{"formula": "Ta5Nb3 intermetallic", "sg": "P4/mmm, No. 123", "xc": "r²SCAN", "volume [Å³ per atom]": 18.0}
{"formula": "SrCu2As2", "case": "(100) film, about 11 Å thick (on the ordered crystal's own axes), with Ni for the outermost Cu", "xc": "PBEsol+DMFT", "largest lasting moment of a d shell in the paramagnet [μB]": 0.174, "largest instantaneous moment of a d shell [μB]": 1.016, "mass enhancement of the quasiparticles": 1.168}